Calculated properties

With LAK on r2SCAN geometries, we obtain for an In atom (bonded to 6 O; 2.60 Å from the defect) at an O vacancy holding two H (charge +2; as one H on metal and a hydroxyl; the missing O was bonded to 2 In and 2 Zn; nearest metals In at 2.1 Å, Zn at 2.1 Å, Zn at 2.4 Å, In at 2.8 Å and Zn at 3.0 Å) in amorphous In-Zn oxide (In:Zn = 1:2) (remark: such values missed their lab check, which had only other elements; a learned potential made the glass) a C_Q (e²qQ/h) of ¹¹⁵In of -199 MHz.
With HSE06+rVV10 on r2SCAN+rVV10 geometries, we obtain for a single Pb atom adsorbed on a free-standing 1H-MoS2 monolayer containing one substitutional Nb at one Mo site (remark: not checked against measurements) a barrier to cross the sheet from its landing position of 7.05 eV.
Calculations on a Zn atom (bonded to 4 O at 1.86 to 2.21 Å) in amorphous In-Ga-Zn oxide (In:Ga:Zn = 1:3:6) (defect-free, quenched sample 7) with HSE06 on r2SCAN geometries (remark: such values missed their lab check; a learned potential made the glass) yield a zinc-67 quadrupolar coupling C_Q of 34.1 MHz.
With hybrid DFT (HSE06), we obtain for Nb on Ga's site in beta-Ga2O3 (space group C2/m) (octahedral Ga site, charge +1, 1 unpaired electron) a minimum niobium–oxygen separation r_min of 1.97 Å, a k_stretch(Nb–O) for the nearest O of 9.9 eV/Å², an interatomic distance r(Nb–O) to the 2nd through 3rd closest O atoms of 2.00 Å, a radial force constant kr between Nb and each of the 2nd to 3rd closest neighbouring O atoms of 10.5 eV/Å², a d(Nb–O) for the 4th nearest O atom of 2.04 Å and a k_stretch(Nb–O) for the 4th nearest O of 6.1 eV/Å².
With DFT (LDA), we obtain for indium and yttrium co-doped zinc blende AlN, 16.7 at.% In and 16.7 at.% Y on the cation sublattice (zero pressure, one Al32In8Y8N48 SQS) (remark: not checked against measurements) an a-axis lattice constant of 4.574 Å.
With DFT (LDA), we obtain for Sn-alloyed polar Pca2₁ HfO2 with Sn on 6.25% of cation sites (uniform cation-plane-crossing switching path through Pbcm (oxygen crosses), (001) film, ε_biax = 0%, one quasirandom Hf30Sn2O64 cell) (remark: not checked against measurements) a ferroelectric switching energy barrier of 166.1 meV per formula unit, a relative energy of the reversed state (initial state = 0, dopants not redistributed) of 0.2 meV per formula unit and a Ps along c (ΔP/2) of 68.6 μC/cm2.
Calculations on Nb_Al in Al4Sb3As (space group P-43m, #215) (chemically ordered alloy, elemental reservoirs (Δμi = 0 for all species)) with hybrid DFT (HSE06) (remark: a hybrid suits this metal reservoir poorly; not checked against measurements) yield a midgap formation energy of 2.06 eV, an equilibrium charge state for a mid-gap Fermi level of 0.00 e, an E_form at the VBM (q = +1) of 1.89 eV, an E_form at the VBM (q = 0) of 2.06 eV and an E_form at the VBM (q = -1) of 3.45 eV.
With binary-encounter-Bethe (BEB) theory on G0W0 levels//ωB97X-D3(BJ), we obtain for gaseous Cr(CO)5(PH3) (name: pentacarbonyl(phosphine)chromium) (remark: not checked against measurements) an electron-impact ionization rate constant (Maxwellian EEDF, Te = 2 eV) of 8.1e-16 m³/s, an electron-impact ionization rate constant (Maxwellian EEDF, Te = 3 eV) of 5e-15 m³/s, an electron-impact ionization rate constant (Maxwellian EEDF, Te = 5 eV) of 2.9e-14 m³/s and an electron-impact ionization rate constant (Maxwellian EEDF, Te = 10 eV) of 1.5e-13 m³/s.
Calculations on a near-interface V_Ga-H defect in an Al2O3/GaN(0001) stack (Ga-face GaN(0001)/Al2O3, interface no. 1, 0.8 Å on the GaN side) with hybrid DFT (HSE06) (remark: one site in one model; a metastable level; a broken-symmetry spin state; this method missed its lab check) yield an ε(0/-1) − E_VBM, GaN of 1.09 eV.
Calculations on the first activated complex in the wet etching of the Si-N bond of silicon nitride cluster Si(NHSiH3)(NH2)2-NH2 by OH⁻ with N(CH3)4⁺ in water (3 further explicit waters, etchant at 1 mol/L, its parts already together, associative path; at this point: Si-O forms) with B3LYP-D4/C-PCM yield a d(Si–N) for the bond to the leaving group of 1.721 Å, a magnitude of the unstable-mode frequency of 125 cm-1, a forming Si–O bond distance of 2.620 Å and an entering group–reaction centre–leaving group angle of 80 degrees.
Calculations on an O atom (in C12H10Co2O6; bonded to C, and to Hf of the surface; O-C 1.25 Å, O-surface Hf 2.14 Å) of reacted dicobalt hexacarbonyl tert-butylacetylene (rearranged) on pristine (-111) facet of m-HfO2 (areal coverage of 0.76 per square nanometer) with r2SCAN on r2SCAN+rVV10 geometries (remark: other products may be lower; less sure, as electrons probably drifted into a level that the hole pulls down) yield an O Bader charge (core-hole state, incl. hole charge) of -0.77 e and an increase in the adsorbate's Bader electron population with the core hole (an overestimate of the charge transfer) of 0.17.
With DFT-PBEsol, we obtain for diffusion of the pair of substitutional O and a vacancy on N sites along the Σ5 (210)[001] symmetric tilt grain boundary in rock-salt TiN (remark: not checked against measurements) a migration activation energy Ea,m parallel to [001] of 2.40 eV, a migration activation energy Ea,m parallel to [1-20] of 2.91 eV, an excess migration barrier over bulk for the easiest direction of -0.96 eV and a migration barrier in the easiest direction minus the bulk's, plus the segregation energy of -1.33 eV.
With DFT (r2SCAN), we obtain for BAs:Be (F-43m, [Be] = 1.1×10²¹ cm⁻³, 3.12% of the B sublattice) (without spin-orbit coupling, periodic arrangement of neutral dopant atoms, undoped bulk r2SCAN cell dimensions) (remark: the same calculation in HSE06 missed its lab check) a m*_opt (holes) of 0.352 m_0 and an ωp (unscreened) of 2.11 eV.
With ωB97X-D3(BJ), we obtain for the gas-phase Pt(CH3)2(CO)2 + CH3OH → PtH(CH3O)(CH3)2(CO)2 oxidative addition transition state (S = 0 pathway) a bond-breaking O···H distance of 1.51 Å, a MBO of the breaking O–H bond of 0.30, a forming Pt–O bond length of 2.15 Å, a Mayer's bond order for the nascent platinum-oxygen bond of 0.45, a forming Pt–H bond length of 1.63 Å and a Mayer's bond order for the nascent platinum-hydrogen bond of 0.56.
With DD-r2SCAN, we obtain for the La_Zr-V_O complex in hafnium zirconate (space group Pc, #7) (1Hf+2Zr-coordinated O site (mean 2.11 Å), net spin polarization 1 μB in the -2 charge state and 0 μB in the -3 charge state) (remark: one charge is never the lowest (negative U)) a ΔQ (-2/-3) of 2.73 amu^½ Å and a largest shift in atomic position between the relaxed -2 and -3 charge states of 0.18 Å.
Calculations on the aqueous oxidation of the Si-Si bond of Si(SiH3)F2-SiH3 (a cluster model of silicon) by HO2⁻ (2 further explicit waters, etchant at 1 mol/L, multistep oxidation) with PBE0-D3(BJ)/SMD//B3LYP-D4 (remark: this method missed its lab check; in ωB97M-V/SMD it lies below a neighboring minimum, so is no barrier from that side) yield a free energy of the Si–O bond-forming transition state TS1 relative to the isolated reactants at 25 °C of 26.4 kJ mol⁻¹.